crystal	symmetry	system	functional	electron affinity [eV]
trigonal HgO(10-10) surface	P3_221, No. 154	O-terminated, with Hg beneath, from the bulk band edges	r2SCAN+rVV10	5.04